metal–ferroelectric–metal stack (P4mm PbZr0.5Ti0.5O3 (001) film, TiC (001) electrodes, short-circuited), 16 cation planes thick, ending in (Zr,Ti)O2 below and PbO above, ordered alloy, rock-salt TiC strained to fit the film, abrupt single-domain model, polarized away from the top interface, at the interface that the polarization points away from by r²SCAN+rVV10 (remark: not checked against measurements; the electrode is strained by up to 7.7%) => areal density of contacts from the film's O to the electrode's Ti 6.3 per nm², shortest length of contacts from the film's O to the electrode's Ti 1.82 Å, mean length of contacts from the film's O to the electrode's Ti 1.83 Å, areal density of contacts from the film's Pb to the electrode's Ti 25.2 per nm², shortest length of contacts from the film's Pb to the electrode's Ti 3.20 Å, mean length of contacts from the film's Pb to the electrode's Ti 3.49 Å
short-circuited TiB2(0001)/Pca2_1-HfO2(001)/TiB2(0001) heterostructure with each electrode terminated by its Ti plane, 8 cation planes thick, AlB2-type TiB2 strained to fit the film, abrupt single-domain model, polarization counted from cubic fluorite, at the interface that the polarization points away from by r²SCAN+rVV10 (remark: not checked against measurements) => areal density of contacts from the film's O to the electrode's Ti 22.9 per nm², shortest length of contacts from the film's O to the electrode's Ti 2.05 Å, mean length of contacts from the film's O to the electrode's Ti 2.16 Å, areal density of contacts from the film's Hf to the electrode's Ti 25.5 per nm², shortest length of contacts from the film's Hf to the electrode's Ti 2.99 Å, mean length of contacts from the film's Hf to the electrode's Ti 3.43 Å
a shorted capacitor of wurtzite ZnO (0001) between Ti-ended TiC(111) electrodes, 8 cation planes thick, rock-salt TiC strained to fit the film, single domain, at the interface that the polarization points away from by r²SCAN+rVV10 (remark: not checked against measurements; the electrode is strained by up to 5.7%; an interface reacted) => areal density of contacts from the film's O to the electrode's Ti 11.1 per nm², shortest length of contacts from the film's O to the electrode's Ti 1.95 Å, mean length of contacts from the film's O to the electrode's Ti 1.95 Å, areal density of contacts from the film's Zn to the electrode's Ti 33.3 per nm², shortest length of contacts from the film's Zn to the electrode's Ti 3.26 Å, mean length of contacts from the film's Zn to the electrode's Ti 3.27 Å